Simulation summary

B at the bcc Mo Σ11 (113)[1-10] symmetric tilt boundary, one solute atom per 0.99 nm²
functional: RPBE
remark: the same calculation in r2SCAN missed its lab check
energy change on moving the solute from an interstitial site in bulk Mo to the most stable segregation site: -3.46 eV

O at the coincidence interface of Mo(110) with O-terminated α-quartz SiO2(0001), most stable interstitial site, one solute atom per 1.19 nm², matched at 17:6 surface cells, rotated by 4.7°, SiO2 strained by -0.9% and -4.3%
functional: r²SCAN
remark: not checked against measurements; an idealized interface, with no sites tried inside the SiO2; the partner has distorted
segregation energy relative to an interstitial site in bulk Mo (negative = favorable segregation): -3.41 eV

B at the coincidence boundary between Mo (001) and TiN (001), substituting for Mo 1.8 Å from the interface plane, one solute atom per 0.79 nm², matched at 8:9 surface cells, rotated by 45°, TiN strained by -0.7% and -0.7%
functional: r²SCAN
remark: not checked against measurements; an idealized interface, with no sites tried inside the TiN
segregation energy relative to an interstitial site in bulk Mo (negative = favorable segregation): -2.96 eV

carbon at the coincidence-lattice interface of molybdenum (110) with the nitrogen-terminated (0001) face of WC-type TaN, one solute atom per 1.05 nm², matched at 15:14 surface cells, rotated by 0.4°, TaN strained by 1.4% and -0.7%
functional: GGA-PBEsol
remark: not checked against measurements; an idealized interface, with no sites tried inside the TaN
energy change on moving the solute from an interstitial site in bulk Mo to the most stable segregation site: -1.98 eV

N at the coincidence interface of Mo(110) with N-terminated wurtzite AlN(000-1), one solute atom per 0.84 nm², matched at 6:5 surface cells, rotated by 19.5°, AlN strained by 1.4% and -0.6%
functional: GGA-PBEsol
remark: not checked against measurements; an idealized interface, with no sites tried inside the AlN
energy change on moving the solute from an interstitial site in bulk Mo to the most stable segregation site: -1.42 eV

hydrogen at the coincidence-lattice interface between Mo(110) and bcc Ta(110), one solute atom per 0.63 nm², matched at 9:8 surface cells, rotated by 19.5°, Ta strained by 1.1% and 1.1%
functional: RPBE
remark: not checked against measurements; an idealized interface, with no sites tried inside the Ta; an atom of the conductor has entered the other material
energy change on moving the solute from an interstitial site in bulk Mo to the most stable segregation site: -0.63 eV

C at the coincidence interface of Mo(110) with Ru(0001), one solute atom per 1.05 nm², matched at 15:16 surface cells, rotated by 24.7°, Ru strained by 3% and 0.9%
functional: GGA-PBEsol
remark: not checked against measurements; an idealized interface, with no sites tried inside the Ru
energy change on moving the solute from an interstitial site in bulk Mo to the most stable segregation site: -1.22 eV

H-segregated Mo(110)/Ti(0001) coincidence interface, one solute atom per 1.05 nm², matched at 15:14 surface cells, rotated by 0.4°, Ti strained by 1.4% and -0.6%
functional: RPBE
remark: not checked against measurements; an idealized interface, with no sites tried inside the Ti; the partner has distorted
energy change on moving the solute from an interstitial site in bulk Mo to the most stable segregation site: -1.22 eV

interfacial H in the Mo(110)/Al2O3(0001) coincidence interface (alpha polymorph of Al2O3, Al-terminated), one solute atom per 0.77 nm², matched at 11:4 surface cells, rotated by 7.1°, Al2O3 strained by 2.4% and -3.9%
functional: r²SCAN
remark: not checked against measurements; an idealized interface, with no sites tried inside the Al2O3; the cell's two interfaces act on each other across the thin layer
energy change on moving the solute from an interstitial site in bulk Mo to the most stable segregation site: -1.23 eV